According to r2SCAN+rVV10, lanthanum niobium sulfide (LaNbS<sub>4</sub>) (Pc) has a cell volume per atom of 20.4 Å³ per atom.

At the DFT-r2SCAN level, MnCoGe2 (C2/m) shows a net magnetic moment μ of 0.00 Bohr magnetons per atom.

According to DFT-r2SCAN, TlAgF4 (I41/a) has a formation enthalpy of -1.72 eV atom⁻¹.

At the DFT-r2SCAN level, the (110) surface plane of Cu<sub>6</sub>GeWS<sub>8</sub> (F-43m) shows an E<sub>vac</sub> − E<sub>VBM</sub> of 5.04 eV.

At the DFT-r2SCAN level, niobium silicide (Nb<sub>2</sub>Si) (I4/mcm) shows an Allen-Dynes logarithmic average frequency ω<sub>ln</sub> calculated with the r2SCAN functional of 18.1 meV, a r2SCAN London penetration depth λ<sub>L</sub> in the clean limit of 71 nm, a ξ<sub>0</sub> (clean limit, r2SCAN) of 1041 nm and a λ<sub>ep</sub>⟨(ħω)²⟩ with the r²SCAN functional of 189 meV².

According to r2SCAN+rVV10, Cr2IrSe5 (C2/c) has a maximum magnetic moment on an individual atom of 2.74 μ_B, a spontaneous magnetization of 0.00 T, an abs(P(E<sub>F</sub>)) of 0.00 % and a magnetic energy difference ΔE = E<sub>other</sub> − E<sub>FM</sub> (lowest-energy other order) of -20 meV per magnetic atom.

At the DFT-r2SCAN level, barium samarium magnesium nitride (Ba<sub>2</sub>SmMgN<sub>3</sub>) (Pnma) shows a cell volume per atom of 19.3 Å³ per atom.

At the DFT-r2SCAN level, scandium silicide (Sc<sub>4</sub>Si<sub>3</sub>) (P2<sub>1</sub>/c) shows a density of 3.28 g cm⁻³, an energy relative to the most stable decomposition products of 35 meV atom⁻¹, a cohesive energy per atom of 5.10 eV atom⁻¹ and an electronic DOS g(E<sub>F</sub>) of 0.79 per eV per atom.

At the DFT-HSE06 level, CuTe<sub>2</sub>F (P2<sub>1</sub>/c) shows a calculated band gap of 0.47 eV.

At the DFT-r2SCAN level, ThFeC (P42/mmc) shows a cell volume per atom of 17.4 Å³ per atom.

At the DFT-r2SCAN level, intermetallic Mo<sub>3</sub>Mn (Pm-3n) shows a density of 9.48 g cm⁻³, an energy relative to the most stable decomposition products of 64 meV atom⁻¹, a cohesive energy per atom of 4.97 eV atom⁻¹ and an electronic DOS g(E<sub>F</sub>) of 0.80 per eV per atom.

According to DFT-r2SCAN, Sr2In3N2 (P21/m) has a density of 5.80 g cm⁻³, an energy relative to the most stable decomposition products of 122 meV atom⁻¹, a cohesive energy per atom of 3.36 eV atom⁻¹ and an electronic DOS g(E<sub>F</sub>) of 0.31 per eV per atom.

At the DFT-r2SCAN level, pyrochlore Cd<sub>2</sub>Ru<sub>2</sub>O<sub>7</sub> shows a net magnetic moment μ of 0.00 Bohr magnetons per atom.

At the r2SCAN+rVV10 level, YBiSnO6 (Pna21) shows a cell volume per atom of 12.9 Å³ per atom.

According to r2SCAN+rVV10, bismuth indium niobium telluride (BiInNbTe<sub>5</sub>) (P6<sub>3</sub>mc) has a formation enthalpy of -0.30 eV atom⁻¹.

At the DFT-r2SCAN level, intermetallic BaCr<sub>5</sub>Fe<sub>3</sub> (P-3m1) shows a maximum magnetic moment on an individual atom of 2.98 μ_B, a spontaneous magnetization of 0.00 T and an abs(P(E<sub>F</sub>)) of 0.00 %.